{"compound": "CuBr₂Cl₅", "space_group": "P2₁/m", "method": "r²SCAN+rVV10", "ρ_calc [g cm⁻³]": 3.04, "atomization energy per atom [eV per atom]": 2.02}
{"compound": "TlK₂Cl₃", "space_group": "Cmmm", "method": "r2SCAN", "calculated band gap E_g [eV]": 2.76}